{"compound": "orthorhombic calcium selenate (CaSeO4)", "space_group": "Cmce", "method": "HSE06", "energy of formation [eV/atom]": -1.70, "measured": "CaSeO4 (phase not stated): formation enthalpy = -265.25 kcal/mol (298 K)"}
{"compound": "Ba2Ag2Zn4GaPb", "space_group": "C2", "method": "AM05", "remark": "doubtful: it includes the strain energy of another functional's geometry", "energy of formation [eV/atom]": -0.19}
{"compound": "cubic Nb3Ga2C", "space_group": "P4_132", "method": "SOGGA", "remark": "doubtful: it includes the strain energy of another functional's geometry", "energy of formation [eV/atom]": -0.53}
{"compound": "shcherbinaite (vanadium pentoxide)", "method": "r2SCAN+rVV10", "energy of formation [eV/atom]": -2.50, "measured": "formation enthalpy = -2.298 eV/atom (298 K)"}
{"compound": "tetragonal RuRh4", "space_group": "I4/m", "method": "mBEEF", "remark": "doubtful: it includes the strain energy of another functional's geometry", "energy of formation [eV/atom]": 0.02}
{"compound": "Pd2Al", "space_group": "Pnma", "method": "r²SCAN", "energy of formation [eV/atom]": -0.83}
{"compound": "tetragonal NbV5C4", "space_group": "P4/m", "method": "PBEsol", "energy of formation [eV/atom]": -0.34}
{"compound": "monoclinic Ba4Sr2Ca3", "space_group": "C2/m", "method": "PBEsol", "energy of formation [eV/atom]": 0.02}
{"compound": "hexagonal Ti4InGeN2", "space_group": "P-6m2", "method": "r2SCAN+SOC", "remark": "doubtful: it includes the strain energy of another functional's geometry", "energy of formation [eV/atom]": -1.26}
{"compound": "rhombohedral Rb4KH5", "space_group": "R-3m", "method": "PBEsol", "energy of formation [eV/atom]": -0.19}
{"compound": "rhombohedral Ni3AuSb8", "space_group": "R-3", "method": "PET-OMat-S (machine-learned potential)", "energy of formation [eV/atom]": -0.15}
{"compound": "trigonal BaSrPt", "space_group": "P3m1", "method": "HSE06", "remark": "doubtful: it includes the strain energy of another functional's geometry", "energy of formation [eV/atom]": -0.68}
{"compound": "tetragonal Hf2MnIr", "space_group": "P4/mmm", "method": "PBEsol", "energy of formation [eV/atom]": -0.61}
{"compound": "orthorhombic CsRbCaH4", "space_group": "Cmcm", "method": "PBEsol", "energy of formation [eV/atom]": -0.36}
{"compound": "Ta3Nb9Cr4", "space_group": "Pm-3m", "method": "PBEsol", "energy of formation [eV/atom]": 0.10}
{"compound": "Ba3Au8Sn3", "space_group": "C2/m", "method": "r2SCAN+SOC", "remark": "doubtful: it includes the strain energy of another functional's geometry", "energy of formation [eV/atom]": -0.59}
{"compound": "monoclinic Sc2Ge2Te5", "space_group": "Cm", "method": "optPBE-vdW", "remark": "doubtful: it includes the strain energy of another functional's geometry", "energy of formation [eV/atom]": -0.70}
{"compound": "monoclinic TiTa3NbC4", "space_group": "Cm", "method": "PBEsol", "energy of formation [eV/atom]": -0.75}
{"compound": "Si4CSn2Ge", "space_group": "Cm", "method": "r²SCAN", "energy of formation [eV/atom]": 0.45}
{"compound": "monoclinic Sc4SbS4", "space_group": "C2/m", "method": "PET-OMat-S (machine-learned potential)", "energy of formation [eV/atom]": -1.67}
{"compound": "trigonal NbMo2", "space_group": "P-3m1", "method": "PBEsol", "energy of formation [eV/atom]": -0.10}
{"compound": "monoclinic Mo4S5Se2Te", "space_group": "Pm", "method": "LDA", "remark": "doubtful: it includes the strain energy of another functional's geometry", "energy of formation [eV/atom]": -0.87}
{"compound": "hexagonal Hf3Zr3FeBi2", "space_group": "P-62m", "method": "PET-OMat-S (machine-learned potential)", "energy of formation [eV/atom]": -0.29}
{"compound": "tetragonal LaIr2GeP", "space_group": "P4/nmm", "method": "PBEsol", "energy of formation [eV/atom]": -0.93}
{"compound": "orthorhombic Nb2WSiGe", "space_group": "Pmc2_1", "method": "rev-vdW-DF2", "remark": "doubtful: it includes the strain energy of another functional's geometry", "energy of formation [eV/atom]": -0.26}
{"compound": "Sb2OS2", "space_group": "C2/m", "method": "r2SCAN+D3(BJ)", "remark": "doubtful: it includes the strain energy of another functional's geometry", "energy of formation [eV/atom]": -0.75}
{"compound": "monoclinic Pb2CdO2I2", "space_group": "C2/m", "method": "MACE-MPA-0 (machine-learned potential)", "remark": "doubtful: it includes the strain energy of another functional's geometry", "energy of formation [eV/atom]": -1.08}
{"compound": "rhombohedral Ca4Zn3Sn", "space_group": "R-3m", "method": "r2SCAN+SOC", "remark": "doubtful: it includes the strain energy of another functional's geometry", "energy of formation [eV/atom]": -0.37}
{"compound": "RbKCdSi", "space_group": "Amm2", "method": "r²SCAN", "energy of formation [eV/atom]": -0.07}
{"compound": "tetragonal NdScGe", "space_group": "I4/mmm", "method": "r²SCAN", "energy of formation [eV/atom]": -0.85}
{"compound": "monoclinic BiAl3O6", "space_group": "C2", "method": "PBEsol", "energy of formation [eV/atom]": -2.52}
{"compound": "orthorhombic Y2PdGe", "space_group": "Amm2", "method": "TM", "remark": "doubtful: it includes the strain energy of another functional's geometry", "energy of formation [eV/atom]": -0.91}